Computed values

Task: estimate the r2SCAN+rVV10 result for BaLaBi [I4/mmm].
Answer: K0 33 GPa